Calculated properties

* rutile O2Sn, Ni substitutional on Sn (Ni(Sn)), charge -1, spin 3/2, about D2h symmetry, nucleus: Sn with 6 O at 2.03 to 2.09 Å, 3.68 Å from the atom with the most spin, mean of 4 alike: r2SCAN on HSE06 geometries (remark: the ground state is unsure; the isotropic part lacks core polarization) a_iso(¹¹⁹Sn) -7.79 MHz, anisotropic part (A∥ − a)/2 of the ¹¹⁹Sn hyperfine interaction -1.64 MHz
* initially bare tetragonal SrTiO3(001), TiO2-ended, after replacing 5.0 O per nm² by S, 1.21 nm² surface cell: r2SCAN+rVV10 (remark: a rebuilt layer, which a real surface needn't reach; from a provisional projection) average ICOHP per S–Sr bond, added S bound to 1 Sr and 2 Ti -1.03 eV, mean S–Sr ICOBI bond order of added S atoms bonded to 1 Sr and 2 Ti 0.16, mean ICOHP(S–Ti) for added S with 1 Sr and 2 Ti neighbours -3.55 eV, mean S–Ti BO from ICOBI for added S bound to 1 Sr and 2 Ti 0.79
* splitting of surface-bound N2H4 into 2 surface-bound NH2 fragments on the (0001) face of ruthenium already carrying 5.9 CH3 per square nanometer, surface cell area 1.02 nm²: harmonic transition-state theory on optB88-vdW//rev-vdW-DF2 (remark: the same calculation in rev-vdW-DF2 missed its lab check on clean surfaces' barriers; any barrier to entering the layer is left out) log₁₀ of the reaction probability per gas-surface collision at 300 °C, without blocking by the layer 0.0
* one additional H atom incorporated in an amorphous Ru37Ta37N26 matrix, in one cell, at the most stable site, with nearby atoms Ru 1.68, Ta 2.01, Ta 2.10 Å away, without zero-point energy: RPBE on rescaled r2SCAN geometries (remark: not checked against measurements; a learned potential made the glass) E_sol (most stable site, per atom, vs. H2 gas) -0.16 eV
* diamond (C), Ni on a lattice site (Ni(C)), charge 0, spin 1, about C3v symmetry, nucleus: C with 4 C at 1.53 to 1.55 Å, 3.85 Å from the atom with the most spin, mean of 3 alike: DD-PBE0 on HSE06 geometries isotropic ¹³C hyperfine coupling constant 7.54 MHz, anisotropic ¹³C HFC A_aniso (A∥ = A_iso + 2A_aniso) 1.20 MHz, local spin population from Voronoi analysis 0.016 electrons
* Zr solute at the Σ9(221)[1-10] STGB in fcc Rh, 1 solute atom per 0.87 nm²: r2SCAN (remark: not checked against measurements; the host has moments that may be an artifact) free-surface segregation energy, ΔE_seg^FS, relative to substitutional solute in bulk Rh, for the lowest-energy site on either fracture surface (negative = segregation favored) -0.48 eV
* amorphous InGaZnO4 network, reaction Zn-O + H2 → Zn-H + H-O of one molecule with one Zn-O bond, one site chosen for a low-lying TS, bond length 1.97 Å, attacked Zn neighbors: 4 O, leaving O neighbors: 2 Zn + 2 In, angles to the bond: 84°, 113°, 166°: rev-vdW-DF2 on r2SCAN+rVV10 geometries (remark: not checked against measurements; a learned potential made the glass; the search is unsure in glasses with a metal) pre-reaction complex (PRC) formation energy from the free gas molecule and the empty glass host 0.25 eV
* the gas-phase ligand exchange BBr(CH2CH3)2 + Zn(C2H5)2 → B(CH2CH3)3 + Zn(C2H5)Br: transition-state theory with Eckart tunneling on PW6B95-D3(BJ)//ωB97X-D3(BJ) (remark: not checked against measurements; overstated, as the saddle lies below the reactants) log10 rate constant (cm3 molecule-1 s-1, 100 °C, high-P limit) -16.4, log10 rate constant (cm3 molecule-1 s-1, 200 °C, high-P limit) -16.4, log10 rate constant (cm3 molecule-1 s-1, 300 °C, high-P limit) -16.3, log10 rate constant (cm3 molecule-1 s-1, 400 °C, high-P limit) -16.3
* α-cristobalite SiO2(101) surface with 4.9 single silanol groups per nm², N atom (in C4H12N2Sb; bonded to 2 C and Sb; one of 2 alike) of the adsorbed product of the step O-H* + Sb(NMe2)3 → O-Sb(NMe2)2* + HNMe2, at a coverage of 0.61/nm²: r2SCAN ΔSCF on r2SCAN+rVV10 geometries (remark: not checked against measurements; the product may have lower forms; less sure, as electrons probably drifted into a level that the hole pulls down) core-level N 1s binding-energy shift (relative to N bonded to 2 C and Sb in gaseous Sb(NMe2)3) 0.58 eV, final-state (screening) part of the N 1s shift (relative to N bonded to 2 C and Sb in gaseous Sb(NMe2)3) -0.54 eV
* Ga-doped polar orthorhombic Hf0.25Zr0.75O2 (Pca2₁) with Ga on 12.5% of cation sites and charge-compensating vacancies on 3.12% of O sites, σ = 0, Zr21Hf7Ga4O62 SQS (one configuration), lowest path found for P reversal of 32 f.u., no constraint on the path: r2SCAN+rVV10 (remark: the polar phase is strongly distorted) saddle-point volume per cation site 33.07 Å³, theoretical band gap (at the transition state) 3.99 eV
* cubic BP [F-43m], cleavage along the (110) plane, both surfaces B–P terminated, initial interplanar distance 1.60 Å at the cleavage plane: r2SCAN (remark: on a k-mesh that may miss the band edges) theoretical energy gap E_g with the separation across the cleavage plane rigidly increased by 0.15 Å 1.39 eV, theoretical energy gap E_g with the separation across the cleavage plane rigidly increased by 0.3 Å 1.33 eV, theoretical energy gap E_g with the separation across the cleavage plane rigidly increased by 0.45 Å 1.21 eV, theoretical energy gap E_g with the separation across the cleavage plane rigidly increased by 0.6 Å 1.00 eV, theoretical energy gap E_g with the separation across the cleavage plane rigidly increased by 0.8 Å 0.71 eV, theoretical energy gap E_g with the separation across the cleavage plane rigidly increased by 1.05 Å 0.44 eV
* interstitial hydrogen near the SiO2/Si(001) heterointerface, 0.5 Å into the Si from interface 1, bonded to 1 O at charge +1, bonded to 1 Si at charge -1, Fermi level at the VBM of Si, against H2 molecules: HSE06 (remark: one site in one model; not checked against measurements) ΔE_f, charge state 0 1.37 eV
* hydroxylated monoclinic ZrO2(-111), with 4.5 bridging OH per nm², reaction O-H* + Ti(OiPr)4 → O-Ti(OiPr)3* + iPrOH (first ligand exchange), 1.33 nm² cell: r2SCAN+rVV10 (remark: this method missed its lab check on barriers) E_a (from the adsorbed state) 0.83 eV, ΔE‡ relative to separated reactants -2.62 eV, back-reaction barrier from the surface-bound products 0.08 eV, overall activation energy (maximum energy increase from any state to any later state, including desorption) 0.83 eV
* gaseous SeMe(SMe), name: (methanethiolato)(methyl)selenium: G0W0@ωB97X-D3(BJ)//ωB97X-D3(BJ) ionization energy of occupied level 1, counted from the highest, degenerate levels grouped 8.7 eV, ionization energy of occupied level 2, counted from the highest, degenerate levels grouped 9.1 eV, ionization energy of occupied level 3, counted from the highest, degenerate levels grouped 11.1 eV, ionization energy of occupied level 4, counted from the highest, degenerate levels grouped 12.2 eV, ionization energy of occupied level 5, counted from the highest, degenerate levels grouped 13.2 eV, ionization energy of occupied level 6, counted from the highest, degenerate levels grouped 14.8 eV
* SiH3Cl adsorbed on Si-terminated tetragonal WSi2(112) precovered with 16.9 F per nm², 1.24 nm² cell: rev-vdW-DF2 (remark: the surface itself rearranges; the layer has a lower arrangement that the search missed; may include a further rebuilding of the surface) longest intra-adsorbate Si-H bond length 1.49 Å, intramolecular Si–Cl bond length of the adsorbed species 2.08 Å
* cubic La2O3, Sn substitutional on La (Sn(La)), site 8a, first coordination shell 6 × O, average site–O distance 2.45 Å: DD-RSH-CAM (remark: this method missed its lab check) q_max (stable charge states) 1 e, lower limit of the stable charge states -3 e